DFT results

At the r²SCAN level, copper sulfate (CuSO4) [No. 15] shows a magnetic moment of 0.17 μB per atom.
According to GGA-PBEsol, the barium iridium oxide Ba2IrO4 [No. 139] has a density of states within about 0.2 eV of the Fermi level of 0.512 states/eV per atom, a shear modulus (Hill average) of 55.19 GPa, a Young's modulus (Hill average) of 145.2 GPa, an elastic constant C11 of 231.6 GPa, an elastic constant C12 of 123.6 GPa and an elastic constant C13 of 66.02 GPa.
According to r²SCAN, the hafnium gold fluoride HfAuF6 [No. 225] has a calculated band gap of 0.00 eV.
According to LDA, HoTeH [No. 187] (remark: not the ground state) has a density of states within about 0.2 eV of the Fermi level of 5.298 states/eV per atom, a mean Fermi velocity of 0.272 10⁵ m/s, a spin polarisation near the Fermi level of -97.66 % and a largest spin moment on one atom of 3.739 μB.
According to sX-LDA, the zinc platinum oxide Zn2PtO4 [No. 65] has a calculated band gap of 3.43 eV.
According to optB88-vdW, intermetallic Zr4Cu3Ni5Sn4 [No. 215] has a density of states within about 0.4 eV of the Fermi level of 0.353 states/eV per atom.
According to PET-OMat-S (machine-learned potential), NbZrCoSi2 [C2/m] has a volume of 15.2 Å³ per atom.
At the r²SCAN level, the barium yttrium aluminum oxide BaYAlO4 [No. 107] shows a volume of 13.3 Å³ per atom.